DFT results

W at the Hf position adjacent to a vacancy on the O sublattice in ordered Hf0.5Zr0.5O2 (space group Pc) (polar orthorhombic phase, Hf and Zr in alternate (001) planes, charge 0, spin 1, on the O site with 2 Hf and 2 Zr at a mean 2.19 Å, about C1 symmetry, nucleus: Zr with 6 O at 2.07 to 2.21 Å, 3.33 Å from the atom with the most spin) was studied in DD-PBE0 on HSE06 geometries (remark: hardly checked against measurements for such a metal; the isotropic part lacks core polarization), where its anisotropic component (A∥ − A_iso)/2 of the ⁹¹Zr hyperfine tensor equals 1.13 MHz. Sr at the Zr position adjacent to Ta at the Zr position in m-ZrO2 (charge 0, spin 1/2, about C1 symmetry, nucleus: Zr with 7 O at 2.04 to 2.31 Å, 3.91 Å from the atom with the most spin) was studied in PBEsol on HSE06 geometries (remark: this charge is never the stable one; the isotropic part lacks core polarization), where its anisotropic component (A∥ − A_iso)/2 of the ⁹¹Zr hyperfine tensor equals -4.05 MHz.